Calculated properties

According to r2SCAN+U, Li3Cu2Mg2Cr3O10 (C2/m) has a largest atomic moment of 2.45 μB, a magnetisation of 0.00 T and a lead of parallel spins over the best other order of -34 meV per magnetic atom.